We ran HSE06 on Sb_Ga in ZnGaInO4 (P2/m) (ordered cations, spin moment of 0 μB in the +2 charge state and 1 μB in the +1 charge state) (remark: one charge is never the lowest (negative U); from an extrapolated curve; such values missed their lab check) and found that its reorganization energy in charge state +1, from the optimized geometry of charge state +2 is 0.90 eV and its HR factor, q = +1, starting at the q = +2 geometry is 30. We ran transition-state theory on rev-vdW-DF2//r2SCAN+rVV10 on methoxo(methyl)bis(methylcyclopentadienyl)hafnium adsorbed on amorphous SiO2 with Si-bound CH3 groups at an areal density of 4.1 nm⁻² (10 Pa gas pressure, 1.45 nm² cell) (remark: not checked against measurements; one patch of a glass that a learned potential made; the slab may have a lower form) and found that its log10(equilibrium coverage) of the molecularly adsorbed species at 250 °C, as a fraction of sites and with reactions neglected is -9.0. We ran ωB97M-V//r2SCAN+rVV10 on the reaction O-[C3H9Si]* + Hf(OtBu)4 → O-Hf(OtBu)3* + [C3H9Si]OtBu (Hf(OtBu)4 = tetrakis(tert-butoxo)hafnium) at a full inhibitor layer of (dimethylamino)trimethylsilane (bound by SiMe3(NMe2) + H* → SiC3H9* + C2H7N; 2.5 per nm²), less one molecule per cell, on a-HfO2 slab with 6.7 surface OH per nm² (1.19 nm² of surface per supercell) (remark: not checked against measurements; an unconfirmed saddle; one patch of a glass that a learned potential made) and found that its ΔE‡ relative to the separated reactants is 0.36 eV. We ran optB88-vdW//rev-vdW-DF2 on CH3CH(CH3)OH* dissociation to CH3CH(CH2)OH* + H* at the (0001) surface of ruthenium (remark: the same calculation in rev-vdW-DF2 missed its lab check) and found that its Ea from the adsorbed reactant is 0.71 eV and its apparent activation energy relative to the gas-phase reactant is -0.25 eV.